With PBEsol, we obtain for titanium dichloride (Fm-3m) a density ρ of 3.445 g/cc, an average distance from each atom to its closest neighbor of 2.649 angstrom, a unit-cell parameter a of 6.118 angstrom and an average Cl-site bond length (4 nearest neighbors) of 2.649 angstrom. Experiment gives TiCl2 (C6, P-3m1) a density of 3.13 g/cm³.